DFT results

compound & space group & functional & mean atoms-in-molecules (AIM) charge on Mg [e] & mean atoms-in-molecules (AIM) charge on Rh [e] & mean atoms-in-molecules (AIM) charge on Ge [e] \\
\hline
MgRh2Ge & P4/mmm & DFT (r2SCAN) & 1.62 & -0.91 & 0.20 \\